Simulation summary

monoclinic Ba2In2O5 (barium indium oxide) (C2/m, No. 12), (0 0 1)-oriented surface, 11.9 Å slab / r²SCAN / EA 3.2 eV
L12 CuAu3 / r²SCAN / density of states within about 0.4 eV of the Fermi energy 0.287 states/eV per atom
tetragonal AlAgZr2 (I4/mmm, No. 139) / r²SCAN / volume 20 Å^3/atom
orthorhombic CdZn2S3 (Cmc2_1, No. 36) / r²SCAN / lattice parameter along the a axis 11.77 Å / b-axis length 6.799 Å / lattice parameter c 6.397 Å / mass density 4.403 g/cm^3 / avg. NN distance r_NN 2.370 Å / shortest interatomic distance 2.335 Å
Cs2MgCl4 (I4/mmm), (100) surface, 5.1 Å film / N12-SX / EA 1.1 eV
trigonal Ag2AuMg3 (P-3m1, No. 164) / r²SCAN / density of states within about 0.4 eV of the Fermi energy 0.255 states/eV per atom
orthorhombic Sn5ZnMg2O8 (Pmm2, No. 25) / r²SCAN+rVV10 / electron band mass 0.55 mₑ
IrIn2 (Fm-3m) / PBEsol / elastic modulus C44 35.90 GPa / Hill-averaged Poisson ratio 0.369 / longitudinal wave speed c_L in a polycrystal 3.889 km/s / transverse elastic wave velocity in the polycrystal 1.774 km/s / Debye temperature from elastic constants 215.5 K
trigonal Pt2SnSe6 (P-31m, No. 162), 2D sheet, 1 ML / rev-vdW-DF2 / EA 4.5 eV
NbWMoS6 (P3m1), neutral Nb-on-Mo antisite, 36-atom cell, from the pure elements / r²SCAN+SOC (remark: doubtful: it includes the strain energy of another functional's geometry) / E_form -0.7 eV
cubic GaYb(1 1 0) slab (Pm-3m, No. 221), 5.0 Å slab / r²SCAN / electron work function 3.0 eV
trigonal AlRuSrO6 (P312, No. 149), neutral vacant O site, supercell size: 27 atoms, reference: pure elements / HSE06 (remark: doubtful: it includes the strain energy of another functional's geometry) / E_form -0.7 eV
cubic Al2CuPd (Fm-3m, No. 225), Ni incorporated on the Pd sublattice, substitution level 1/8 / MACE-MPA-0 (machine-learned potential) / energy of substitution 0.5 eV
monoclinic Ni7CoGe4 (Pm, No. 6), neutral vacant Ni site (site 3 of 7), supercell size: 24 atoms, reference: pure elements / r²SCAN / E_form 0.5 eV
MgIr2Sn2 (P-3m1), (11-20) surface, 8.9 Å film / HSE06 / density of states within about 0.2 eV of the Fermi energy 0.380 states/eV per atom
trigonal CrRbSe2(11-20) slab (P-3m1, No. 164), 7.6 Å slab / rSCAN / E_vac − E_VBM 3.5 eV
rhombohedral GaZn3Pu2 (R-3m, No. 166) / LDA / density of states within about 0.4 eV of the Fermi energy 1.679 states/eV per atom / spin polarization near the Fermi level 70.27 % / maximum site-projected spin moment 4.919 μ_B
rhombohedral Hf3C2(11-20) slab (R-3m, No. 166), 8.2 Å slab / r²SCAN / electron work function 3.2 eV
WAl4 (Cm), Ge substituting for Al (site 2 of 7), 1 in 24 / r²SCAN+SOC (remark: doubtful: it includes the strain energy of another functional's geometry) / energy of substitution 0.5 eV
orthorhombic ordered Ge0.5Si0.5O2 (Cmmm, No. 65), P incorporated on the O sublattice (next to 2 Ge and 1 Si), substitution level 1/32 / r²SCAN / calculated width of the largest electronic gap close to E_F 1.890 eV / calculated energy of the lowest unoccupied state relative to the highest occupied state 1.890 eV
IrGa2 (P-62m), (10-10) surface, 12.3 Å film / GAM / density of states within about 0.2 eV of the Fermi energy 0.471 states/eV per atom
2H-tantalum disulphide (P6_3/mmc, No. 194), P incorporated on the S sublattice, substitution level 1/16 / HSE06+D3(BJ) (remark: doubtful: the cells may differ in a second way, such as a distortion that only some of them made, so their differences needn't come from the stated change) / energy of substitution 2.1 eV
orthorhombic HgCu2SiTe2S2 (Fmm2, No. 42) / HSE06 / ΔE_f -0.3 eV atom⁻¹
orthorhombic Sn4CuNiCa2(0 1 0) slab (Amm2, No. 38), 6.5 Å slab / LDA (remark: doubtful: it includes the strain energy of another functional's geometry) / γ_surf 0.9 J m⁻²